We ran r2SCAN on ordered Zr0.75Ti0.25Sb (space group R3) and found that its wavelength (dip in reflectance) is 430 nm and its reflectance (dip in reflectance) is 44 %.

When C2H5CuINS (space group P31c) is calculated with r2SCAN+rVV10, the nearest neighbours (N–H) is 1.02 Å, the nearest neighbours (H–C) is 1.09 Å, the nearest neighbours (N–C) is 1.31 Å, the nearest neighbours (C–S) is 1.70 Å, the nearest neighbours (Cu–S) is 2.23 Å and the nearest neighbours (Cu–I) is 2.66 Å.

When NbNi4Rh (space group F-43m) is calculated with r2SCAN, the mean Bader basin volume (Nb) is 12.7 Å³, the mean Bader basin volume (Ni) is 10.9 Å³ and the mean Bader basin volume (Rh) is 16.1 Å³.

When tantalum iridium sulfide (Ta2IrS6) (space group C2/m) is calculated with r2SCAN+rVV10, the volume is 19.6 Å³/atom.